crystal, symmetry, theory, result
Sr4Th3UN8, R-3m, DFT (r2SCAN), magnetic moment per atom 0.1 μ_B/atom
CaY2PtO6, P21/c, DFT (r2SCAN), C44 60.8 GPa; C55 37.5 GPa; C66 88.6 GPa; C15 8.2 GPa; C25 26.8 GPa; C35 5.0 GPa
rhodium germanide Rh3Ge2, P-3m1, DFT (r2SCAN), n(Rh 4d) per atom summed over filled states 8.4; occupied Rh 4d band centre relative to EF -2.77 eV; n(Ge 4s) per atom summed over filled states 1.3; occupied Ge 4s band centre relative to EF -9.77 eV; n(Ge 4p) per atom summed over filled states 2.6; occupied Ge 4p band centre relative to EF -4.47 eV
intermetallic Cu15Zn, P4/mmm, DFT (r2SCAN), Re(ε) at 633 nm -11; Im(ε) at 633 nm 7.2
CuInTiSe3, P21/m, DFT (r2SCAN), nearest-neighbour Cu–Se distance 2.39 Å; nearest-neighbour Ti–Se distance 2.49 Å; nearest-neighbour In–Se distance 3.09 Å
Ba2AuIn2, C2/m, DFT (r2SCAN), CIE 1976 lightness 71; CIELAB a* 2; b* -1; chroma in the CIE L*a*b* colour space 2
magnesium tetrafluoroborate (Mg(BF4)2), C2/m, r²SCAN+rVV10 shifted to the HSE06 gap, static refractive index n(0) 1.34; electronic part of the relative permittivity (εel) 1.80; RI at 589 nm 1.35; zero-frequency electronic birefringence Δn(0) 0.005; birefringence Δn at 589 nm 0.005; Abbe number (νd) 170
intermetallic CaY4Ag5, P4/mmm, DFT (r2SCAN), average QTAIM atomic volume of Ca 15.4 Å³; average QTAIM atomic volume of Y 17.2 Å³; average QTAIM atomic volume of Ag 31.4 Å³
V6RhSn, Pm-3, DFT (r2SCAN), n(V 3d) per atom summed over filled states 4.0; occupied V 3d band centre relative to EF -1.68 eV; n(Rh 4d) per atom summed over filled states 8.2; occupied Rh 4d band centre relative to EF -3.56 eV; n(Sn 5s) per atom summed over filled states 1.3; occupied Sn 5s band centre relative to EF -8.96 eV
YAsTe, Pnma, r²SCAN+rVV10, electron effective mass along b 0.19 mₑ; me* along c 0.20 mₑ; conduction-band effective mass along a 0.25 mₑ
intermetallic FeCo2Pt5, Pbam, DFT (r2SCAN), plasma energy 4.36 eV; rms band velocity at the Fermi level 3.98 ×10⁵ m/s; ρλ 12.8 ×10⁻¹⁶ Ω m²; lowest Drude plasma frequency 4.05 eV; largest principal value of ωp 4.53 eV; resistivity × MFP along the best axis 10.8 ×10⁻¹⁶ Ω m²
intermetallic Ta3V3Pt2, R32, DFT (r2SCAN), total spin mag. moment incl. SO coupling 0.62 μB per formula unit